Simulation summary

Calculations on HfO₂, tetragonal, S.G. P42/nmc, cation sites 3.12% Ba and 6.25% Ta (fully relaxed, single Hf₂₉Ta₂BaO₆₄ SQS) with HSE06 on r²SCAN+rVV10 geometries (remark: not checked against measurements; the tetragonal cell is distorted, and is tetragonal only on average) yield a highest filled level relative to the polar Pca21 phase's (aligned at the anions) of -0.34 eV and a lowest empty level relative to the polar Pca21 phase's (aligned at the anions) of 0.09 eV. With r²SCAN, we obtain for a Zn atom (bonded to 4 O and 1 H; to 4 O without the defect; 2.04 Å from the defect) at an O vacancy with one H 4.2 Å away (charge -1; as H on metal; the missing O was bonded to 1 In and 3 Zn; the metals nearest to the vacant site are Ga at 1.5 Å, In at 1.8 Å, Zn at 2.5 Å, Zn at 2.6 Å and Zn at 3.3 Å) in amorphous multicomponent oxide with In, Ga and Zn cations in a mole ratio of 1:1:4 (remark: such values missed their lab check; a learned potential made the glass; metals trap two of the electrons, and in HSE06 such forms are almost never as stable as charge +1) a quadrupole coupling C_Q of ⁶⁷Zn of 19.5 MHz and a field-gradient asymmetry η of 0.25.